Calculated properties

Formula & Symmetry & System & Method & Remark & Result & experiment \\
\hline
CuAu-ordered InAlAs2 & P-4m2 & neutral As-on-Al antisite, under +2% of biaxial strain in the (001) plane, 32-atom cell, from the pure elements & PBE & - & formation energy 2.0 eV & - \\
face-centered cubic Ir & - & - & PBE & - & density of states within about 0.2 eV of the Fermi level 0.909 states/eV per atom; mean Fermi velocity 7.928 10⁵ m/s & - \\
rhombohedral ordered LiMg$_{0.75}$Cd$_{0.25}$ & R$\bar{3}$m & - & r2SCAN & - & formation energy -0.1 eV/atom & - \\
SSr & - & slab model of the (001) surface, around 12 angstroms thick, outermost strontium swapped out for lead & revPBE & - & electron affinity 3.1 eV & - \\
orthorhombic NbScSi$_2$ & Pmn2$_1$ & (100) face, 3.7 Å thick film & HSE06 & doubtful: the step to a band edge, which was taken from another method's bands, may not hold here & computed band gap 0.2 eV & - \\
trigonal AuCuSn$_2$ & P$\bar{3}$m1 & (11$\bar{2}$0) face, 8.6 Å thick film & PBE & - & surface energy 0.7 J/m2 & - \\
rhombohedral GeSb$_2$Se$_2$Te$_2$ & R$\bar{3}$m & (10$\bar{1}$1) face, 10.6 Å thick film & r2SCAN & - & ionization energy 4.6 eV & - \\
HfMoAs4 & Cm & - & PBEsol & - & shortest distance between two atoms 2.455 Å & - \\
Ti2CN & P4/mmm & Si substituting for C, 1 in 8 & PET-MAD-S 1.6 (machine-learned potential) & - & substitution energy 3.7 eV & - \\
Zn5SeTe4 & R3m & (11-20) surface, 4.2 Å film & r2SCAN & - & surface energy 0.3 J/m2 & - \\
tetragonal Cl$_8$Li$_2$MnNa$_4$ & I4/mmm & - & PBE & - & net spin moment of the cell 10 μB; largest spin moment on one atom 4.374 μB & - \\
tetragonal ordered Cs$_2$LiIn$_{0.5}$Ga$_{0.5}$Cl$_6$ & I4/mmm & - & PET-OMat-S (machine-learned potential) & - & formation energy -1.7 eV/atom & - \\
rhombohedral GaInMgO$_4$ & R3m & - & PBEsol & - & lattice constant a 3.341 Å; lattice constant c 25.28 Å & - \\
tetragonal S$_2$Si & - & - & HSE06@PBE & - & computed widest gap near the Fermi level 4.297 eV; computed gap between filled and empty levels 4.297 eV & - \\
beta-Ge$_2$Mo & I4/mmm & - & PBE & - & lattice constant a 3.334 Å; lattice constant c 8.285 Å & a = 3.313, c = 8.195 Å (β, X-ray diffraction) \\
A15 CoV$_3$ & - & substitutional Mn on the Co site ($\mathrm{Mn_{Co}}$), 1 out of 8 & PBEsol & - & substitution energy 0.1 eV & - \\
defect chalcopyrite CdGa2Te4 & I-4 & neutral Cd vacancy, 35-atom cell & RPBE & - & largest spin moment on one atom 0.000 μB & - \\
rhombohedral ordered Sc$_{0.5}$In$_{0.5}$N & R$\bar{3}$m & substitutional Hf on the Sc site (HfSc), 1 out of 7 & r2SCAN & doubtful: it includes the strain energy of another functional's geometry & substitution energy 1.1 eV & - \\
AlB2-type HfB2 & P6/mmm & - & PBE & - & density of states within about 0.4 eV of the Fermi level 0.085 states/eV per atom & - \\
Li2Au5 & C2/m & - & PBE & - & formation energy -0.3 eV/atom & - \\
tetragonal O$_4$TaTi & I$\bar{4}$m2 & - & PBEsol & - & net magnetic moment 0.1 μB/atom & - \\
monoclinic ordered Sn$_{0.25}$Ge$_{0.625}$Si$_{0.125}$ & Pm & - & PBEsol & - & formation energy 0.1 eV/atom & - \\
hexagonal ordered Ta$_{0.25}$Nb$_{0.75}$C & P$\bar{6}$m2 & neutral Nb-site vacancy (VNb) (site 1 of 2), 32-site supercell & PBEsol & doubtful: the average over energy may be far from the value at the Fermi level itself, and can even change the other way & density of states within about 0.4 eV of the Fermi level 0.354 states/eV per atom & - \\
tetragonal Cu$_2$S$_4$W & P$\bar{4}$2m & 2D sheet, layer count 2 & PET-OMAD-S+D3(BJ) (machine-learned potential) & - & cleavage energy 0.6 J/m2 & - \\